When undoped GeSe2 (amorphous, glass) is measured, the optical gap is 2.24 eV (approximate). We ran HSE06 on Te_Ge in GeSe2 (I-42d) (on 1 of 16 sublattice sites) and found that its calculated largest gap near EF is 2.042 eV and its calculated electronic gap between occupied and empty levels is 2.042 eV. We ran r2SCAN on Sn_S (4-fold site) in AgAlS2 (P3m1) (on 1 of 18 sublattice sites) and found that its lattice constant a is 3.541 Å, its c is 6.983 Å, its ⟨d⟩ from the doped site to its 4 NNs is 2.722 Å and its volumetric strain based on volume per atom is 3.318 %. We ran r2SCAN on a (100)-oriented surface of Ru3Ir (Imm2) (5.4-Å-thick slab) and found that its N(E) within ~0.2 eV of EF is 1.394 states/eV per atom. We ran r²SCAN-L on substitutional vanadium on the Ta site in TaS2 (R-3m) (on 1 of 8 sublattice sites) and found that its N(E) within ~0.4 eV of EF is 0.466 states/eV per atom, its electron spin polarization in an energy window around EF is 15.95 % and its largest local spin magnetic moment μ_spin is 1.837 μB. When Re_Si (4-fold site) in benitoite-type BaSi4O9 (on 1 of 8 sublattice sites) is calculated with HSE06, the substitution energy E_sub is 6.7 eV. We ran r2SCAN on Bi_Ge (9-fold site) in Ca5Ge3H (Fmmm) (on 1 of 12 sublattice sites) and found that its N(E) within ~0.4 eV of EF is 0.430 states/eV per atom. We ran HSE06 on PuOF (P4/nmm) (remark: doubtful: the result may have an error that comes from the set-up or the analysis) and found that its largest local spin magnetic moment μ_spin is 4.359 μB. When O_S in a sheet of BiSF (25% O substitution) is calculated with HSEsol (remark: doubtful), the valence band maximum below the vacuum level is 7.6 eV. When a free-standing 2D crystal of UO2F2 (R-3m) (number of layers: 3) is calculated with TASK, the EA is 6.3 eV. We ran r2SCAN on MgEr2 (I4/mmm) and found that its net magnetic moment μ is 2.3 Bohr magnetons per atom. We ran HSE06 on neutral Kr_i in FrSrF3 (Pm-3m) (35-atom cell, chemical potentials of the pure elements) (remark: doubtful: it includes the strain energy of another functional's geometry) and found that its energy of formation is 2.2 eV. When the (010) surface of AuSnSbTe3 (P21/m) (4.3 Å film) is calculated with PBEsol, the valence band maximum below the vacuum level is 4.8 eV. We ran PBEsol on a (11-20)-oriented surface of HfTi2MoN4 (P-3m1) (4.4-Å-thick slab) and found that its calculated band gap is 0.0 eV. When a (001)-oriented surface of MoIr2 (I41/amd) (11.5-Å-thick slab) is calculated with MACE-MPA-0 (machine-learned potential), the surface energy σ is 3.0 J/m2. We ran HSE06 on Pb substituting for Ag in RhAgF6 (R-3) (1 in 4) and found that its N(E) within ~0.4 eV of EF is 0.098 states/eV per atom, its electron spin polarization in an energy window around EF is -96.50 %, its total spin magnetic moment of the cell is 7 μB and its largest local spin magnetic moment μ_spin is 0.745 μB. We ran HISS on a (10-10) film of SrLa2Cu6 (about 13 Å thick ({11-20} on the underlying hexagonal axes), with Li for the outermost Cu) and found that its net magnetic moment μ is 0.1 Bohr magnetons per atom. When ordered Ba0.5Ca0.5Mn2Bi2 (Pm) is calculated with SevenNet-l3i5 (machine-learned potential) (remark: not the ground state; doubtful: it relaxed to a cell whose proportions differ from the given one's by over 8%), the volume is 28 Å^3/atom. When AuSn4Sb3 (Pmn21) is calculated with r2SCAN, the lattice constant a is 9.233 Å, the cell length b is 7.973 Å and the c is 7.607 Å. We ran SCAN+rVV10 on CeCd3 (I4/mmm) and found that its calculated band gap is 0.0 eV. When a (11-20)-oriented surface of CoPtNiSi3 (R3m) (3.7-Å-thick slab) is calculated with r2SCAN, the average nearest-neighbor distance ⟨dNN⟩ is 2.231 Å and the minimum interatomic distance is 2.168 Å. We ran r²SCAN+D3(BJ) on neutral V_S (site 5 of 6) in ordered Hf0.75Zr0.25S1.5Se0.5 (P3m1) (supercell of 36 atoms) (remark: doubtful) and found that its total spin magnetic moment of the cell is 0.144 μB and its largest local spin magnetic moment μ_spin is 0.013 μB. When a (100)-oriented surface of Ba2HfS2Se2 (I4/mmm) (12.3-Å-thick slab) is calculated with HSE06, the calculated band gap is 1.5 eV. When Na3Cu3P2Se7S (P1) is calculated with PBEsol, the E_f is -0.4 eV per atom. When the (101) surface of Rb2PoCl6 (I4/m) (11.9 Å film) is calculated with r2SCAN, the surface energy σ is 0.1 J/m2. We ran HSE06 on PtAg15 (P-6m2) and found that its N(E) within ~0.4 eV of EF is 0.257 states/eV per atom. We ran HSE06 on Br_Cl in Fr2NaTlCl6 (Fm-3m) (16.7% Br substitution) and found that its lattice constant a is 10.94 Å, its ⟨d⟩ from the doped site to its 2 NNs is 2.859 Å and its volumetric strain based on volume per atom is 2.914 %. We ran PET-OMat-S (machine-learned potential) on Ta2V4RhNi (Pm) and found that its Voigt–Reuss–Hill shear modulus is 86.74 GPa, its polycrystalline Young's modulus (Hill) is 226.8 GPa, its highest phonon frequency at q = 0 for the cell used in the calculation is 339.4 cm⁻¹, its V6RhNi–Ta6RhNi mixing energy (Pm-3 endmembers as reference) is 37.18 meV per atom, its Poisson's ratio (Hill) is 0.307 and its longitudinal sound velocity vl (polycrystalline) is 5.463 km s⁻¹. We ran PBEsol on a (11-20)-oriented surface of YAgAl (P-6m2) (6.9-Å-thick slab) and found that its calculated band gap is 0.0 eV. When a (110) film of W2IrRh (about 8 Å thick, with Ni for the outermost Rh) is calculated with HSEsol, the E_vac − EF is 4.7 eV. When BaMnN3 (Cmcm) is calculated with PBEsol, the volume is 14 Å^3/atom. When HfZr2Zn3 (P4/mmm) is calculated with r2SCAN, the lattice constant a is 3.305 Å and the c is 9.943 Å. We ran HSE06 on the (001) surface of beta-OsP4 (P-1) (18.7 Å film) (remark: doubtful: it includes the strain energy of another functional's geometry) and found that its surface energy σ is 1.8 J/m2.